When a rhodium substitutional on iridium (Rh_Ir) (next to 6 Gd and 3 In) in GdIrIn in #157 (1 in 9) is calculated with hybrid DFT (HSE06), the density of states within about 0.4 eV of the Fermi level is 0.520 states/eV per atom, the spin polarisation near the Fermi level is 10.14 %, the net spin moment of the cell is 64.71 μB and the largest spin moment on one atom is 7.132 μB.